- YTeH [P-6m2]: PBEsol directional harmonic mean hole mass ⟨1/mh*⟩⁻¹ 0.162 m_e, Hill-averaged shear modulus GH 59.13 GPa, E_Hill 141.3 GPa, C11 145.0 GPa, C12 40.04 GPa
- ordered Sn0.25Ge0.25Si0.5O2 [Cmmm]: r2SCAN+rVV10 directional harmonic mean hole mass ⟨1/mh*⟩⁻¹ 1.337 m_e
- AuLiO4Sr2 [P4/mmm]: M11-L directional harmonic mean hole mass ⟨1/mh*⟩⁻¹ 1.651 m_e
- Ca2AgAuO4 [C2/m]: r2SCAN (remark: doubtful) directional harmonic mean hole mass ⟨1/mh*⟩⁻¹ 0.820 m_e
- HfS4Sr2 [I4/mmm]: HLE16 directional harmonic mean hole mass ⟨1/mh*⟩⁻¹ 1.099 m_e, median energy of optical transitions 5.314 eV
- Ba2ORbSb [P4/mmm]: MGGAC directional harmonic mean hole mass ⟨1/mh*⟩⁻¹ 0.332 m_e
- LiNa2NbS4 [P-42m]: r2SCAN (remark: doubtful) directional harmonic mean hole mass ⟨1/mh*⟩⁻¹ 3.563 m_e
- K3RbAu2P2 [Pm]: PBEsol (remark: doubtful) directional harmonic mean hole mass ⟨1/mh*⟩⁻¹ 1.431 m_e
- InB4PSb2As2 [P1]: r2SCAN+rVV10 directional harmonic mean hole mass ⟨1/mh*⟩⁻¹ 0.235 m_e, mixing energy relative to InB4PSb4 and InB4PAs4 in the I-4 structure 27.22 meV per atom
- AlNaS2 [R-3m]: PBEsol (remark: doubtful) directional harmonic mean hole mass ⟨1/mh*⟩⁻¹ 0.741 m_e
- AgCl4H2Rb [I222]: mTASK (remark: doubtful) directional harmonic mean hole mass ⟨1/mh*⟩⁻¹ 4.399 m_e
- LuO6SbTi [P312]: r2SCAN+D3(BJ) (remark: doubtful) directional harmonic mean hole mass ⟨1/mh*⟩⁻¹ 2.416 m_e
- Al4P3Sb2Sc [P1]: r2SCAN directional harmonic mean hole mass ⟨1/mh*⟩⁻¹ 0.625 m_e, Hill-averaged shear modulus GH 27.72 GPa, E_Hill 73.25 GPa, highest phonon frequency at q = 0 for the cell used in the calculation 412.8 1/cm, mixing energy relative to ScAl4P5 and ScAl4Sb5 in the I-4 structure 37.70 meV per atom, Poisson's ratio (Voigt–Reuss–Hill average) 0.321
- HKRb2Te [P4/mmm]: r2SCAN directional harmonic mean hole mass ⟨1/mh*⟩⁻¹ 0.839 m_e
- Ba4InP4Tl3 [Cm]: PBEsol directional harmonic mean hole mass ⟨1/mh*⟩⁻¹ 0.465 m_e, Hill-averaged shear modulus GH 21.98 GPa, E_Hill 55.45 GPa, Poisson's ratio (Voigt–Reuss–Hill average) 0.262, polycrystalline P-wave velocity 3.288 km/s
- ordered Hg0.2Zn0.8S0.2Se0.8 [R3m]: r2SCAN directional harmonic mean hole mass ⟨1/mh*⟩⁻¹ 0.316 m_e